Computed values

Sr<sub>3</sub>ZrHfTiO<sub>9</sub> (Amm2, orthorhombic); LDA; unit-cell parameter a 4.008 Å; b-axis lattice constant 5.666 Å; c-axis lattice parameter 17.10 Å; D<sub>calc</sub> 6.197 g cm⁻³; nearest-neighbor distance averaged over all atoms 2.101 Å; minimum distance from Zr to its nearest neighbors 2.020 Å
Hf<sub>3</sub>Zr<sub>2</sub>N<sub>5</sub> (Immm, orthorhombic), -3% uniaxial strain along [010]; GGA-PBEsol; unit-cell parameter a 3.211 Å; b-axis lattice constant 4.381 Å; c-axis lattice parameter 16.07 Å; D<sub>calc</sub> 11.58 g cm⁻³; nearest-neighbor distance averaged over all atoms 2.191 Å; minimum distance from Hf to its nearest neighbors 2.191 Å
LiBaAs (P-6m2, hexagonal), +2.4% biaxial strain in the (0001) plane; GGA-PBE; unit-cell parameter a 4.659 Å; c-axis lattice parameter 4.588 Å; D<sub>calc</sub> 4.220 g cm⁻³; nearest-neighbor distance averaged over all atoms 2.972 Å; minimum distance from Ba to its nearest neighbors 3.535 Å; maximum first-shell bond length around barium 3.535 Å
filled skutterudite LaFe<sub>4</sub>Sb<sub>12</sub>, +2.25% biaxial strain in the (111) plane; GGA-PBEsol; unit-cell parameter a 9.145 Å; D<sub>calc</sub> 7.926 g cm⁻³; nearest-neighbor distance averaged over all atoms 2.581 Å; minimum distance from Fe to its nearest neighbors 2.525 Å; maximum first-shell bond length around iron 2.551 Å; strain along the (111) plane normal -1.735 %; vs experimental value: unstrained LaFe4Sb12 (filled skutterudite, Im-3): a = 9.139 Å
Ruddlesden-Popper barium orthoplumbate (I4/mmm, tetragonal); GGA-PBEsol; unit-cell parameter a 4.323 Å; c-axis lattice parameter 13.26 Å; D<sub>calc</sub> 7.317 g cm⁻³; nearest-neighbor distance averaged over all atoms 2.275 Å; vs experimental value: a = 4.305, c = 13.273 Å (K2MgF4 type), density 7.34 g/cm³ (tetragonal)
Mn<sub>2</sub>OS (P2<sub>1</sub>/m, monoclinic), -1.6% biaxial strain in the (100) plane; GGA-PBEsol; unit-cell parameter a 5.699 Å; b-axis lattice constant 3.207 Å; c-axis lattice parameter 6.197 Å; D<sub>calc</sub> 5.067 g cm⁻³; nearest-neighbor distance averaged over all atoms 2.155 Å; minimum distance from O to its nearest neighbors 2.041 Å
Co<sub>2</sub>ZrSnH<sub>6</sub> (Amm2, orthorhombic), no spin; GGA-PBE; unit-cell parameter a 4.568 Å; b-axis lattice constant 3.432 Å; c-axis lattice parameter 11.26 Å; D<sub>calc</sub> 6.282 g cm⁻³; nearest-neighbor distance averaged over all atoms 1.736 Å
BiScAl<sub>2</sub>O<sub>6</sub> (I-42m, tetragonal), at 8 GPa; GGA-PBEsol; unit-cell parameter a 5.122 Å; c-axis lattice parameter 7.402 Å; D<sub>calc</sub> 6.908 g cm⁻³; nearest-neighbor distance averaged over all atoms 1.948 Å; minimum distance from Al to its nearest neighbors 1.851 Å; maximum first-shell bond length around aluminum 1.882 Å